Calculations on InGa7Se5S3 in P3m1 with PET-MAD-S 1.6+D3(BJ) (machine-learned potential) yield a shear modulus (Hill average) of 20.58 GPa, a Young's modulus (Hill average) of 51.67 GPa, an elastic constant C11 of 101.5 GPa, an elastic constant C12 of 29.60 GPa, an elastic constant C13 of 11.62 GPa and an elastic constant C33 of 42.57 GPa.

With PET-MAD-S 1.6+D3(BJ) (machine-learned potential), we obtain for Ba2TiSnO6 in P4/mmm, tetragonal a shear modulus (Hill average) of 111.6 GPa, a Young's modulus (Hill average) of 273.4 GPa, an elastic constant C11 of 309.1 GPa, an elastic constant C12 of 91.32 GPa, an elastic constant C13 of 95.13 GPa and an elastic constant C33 of 310.7 GPa.

With DFT (PBEsol), we obtain for Fe2Ni9Sn in P4/mmm, tetragonal a shear modulus (Hill average) of 93.84 GPa, a Young's modulus (Hill average) of 244.7 GPa, an elastic constant C11 of 296.7 GPa, an elastic constant C12 of 162.2 GPa, an elastic constant C13 of 168.1 GPa and an elastic constant C33 of 279.6 GPa.

Calculations on Cs2SnBr4I2 in I4/mmm, tetragonal with DFT (PBEsol) yield a shear modulus (Hill average) of 5.63 GPa, a Young's modulus (Hill average) of 14.43 GPa, an elastic constant C11 of 18.63 GPa, an elastic constant C12 of 5.47 GPa and an elastic constant C13 of 9.00 GPa.

Calculations on Zr2PtIr3Si4 in P-4m2 with PET-OMat-S (machine-learned potential) yield a shear modulus (Hill average) of 59.30 GPa, a Young's modulus (Hill average) of 161.9 GPa, an elastic constant C11 of 250.6 GPa, an elastic constant C12 of 169.5 GPa, an elastic constant C13 of 167.4 GPa and an elastic constant C33 of 295.6 GPa.

With MACE-MPA-0 (machine-learned potential), we obtain for In5GaTe8 in I-4 a shear modulus (Hill average) of 9.86 GPa, a Young's modulus (Hill average) of 26.65 GPa, an elastic constant C11 of 48.91 GPa, an elastic constant C12 of 18.60 GPa, an elastic constant C13 of 24.61 GPa and an elastic constant C33 of 35.82 GPa.

Calculations on Lu6PtIn2 in P-62m with PET-OMat-S (machine-learned potential) yield a shear modulus (Hill average) of 23.30 GPa, a Young's modulus (Hill average) of 61.53 GPa, an elastic constant C11 of 84.35 GPa, an elastic constant C12 of 47.13 GPa, an elastic constant C13 of 45.44 GPa and an elastic constant C33 of 71.87 GPa.

With PET-OMAD-S (machine-learned potential), we obtain for B5PBi2Sb2 in Imm2 a shear modulus (Hill average) of 63.78 GPa, a Young's modulus (Hill average) of 157.3 GPa, a Poisson's ratio (Hill average) of 0.233, a longitudinal speed of sound in a polycrystal of 5.044 km/s, a transverse speed of sound in a polycrystal of 2.977 km/s and an elastic Debye temperature of 380.3 K.

With DFT (PBEsol), we obtain for dibarium ferrite (Ba2Fe2O5) in P4/mmm, tetragonal (remark: not the ground state; doubtful) a shear modulus (Hill average) of 74.28 GPa, a Young's modulus (Hill average) of 185.3 GPa, an elastic constant C11 of 220.4 GPa, an elastic constant C12 of 103.0 GPa, an elastic constant C13 of 67.28 GPa and an elastic constant C33 of 192.2 GPa.

Calculations on ordered Ba0.5Ca0.5PdSi in P4mm, tetragonal with MACE-MPA-0 (machine-learned potential) yield a shear modulus (Hill average) of 19.42 GPa, a Young's modulus (Hill average) of 48.73 GPa, an elastic constant C11 of 97.93 GPa, an elastic constant C12 of 7.33 GPa, an elastic constant C13 of 25.72 GPa and an elastic constant C33 of 28.57 GPa.

Calculations on Rb2Sn3Te5 in C2/m with PET-MAD-S 1.6 (machine-learned potential) yield a shear modulus (Hill average) of 7.89 GPa, a Young's modulus (Hill average) of 20.44 GPa, a Poisson's ratio (Hill average) of 0.295, a longitudinal speed of sound in a polycrystal of 2.344 km/s, a transverse speed of sound in a polycrystal of 1.264 km/s and an elastic Debye temperature of 123.7 K.

Calculations on Zr3Nb3Ir2 in Pmm2, orthorhombic with PET-OMat-S (machine-learned potential) yield a shear modulus (Hill average) of 61.84 GPa, a Young's modulus (Hill average) of 165.7 GPa, a Poisson's ratio (Hill average) of 0.340, a longitudinal speed of sound in a polycrystal of 4.935 km/s, a transverse speed of sound in a polycrystal of 2.430 km/s and an elastic Debye temperature of 306.8 K.